Calculated properties

crystal  system  theory  quadrupole coupling eQVzz/h of ⁶⁹Ga [MHz]  net spin on the atom (in its Voronoi cell) [electrons]
GaN  fluorine at an interstitial site next to a boron dopant on a gallium site, charge 0, spin 1/2, about Cs symmetry, nucleus: Ga with 4 N at 1.90 to 1.94 Å, 1.9 Å from the atom with the most spin, mean of 2 alike  r2SCAN on HSE06 geometries  -21.3  -0.006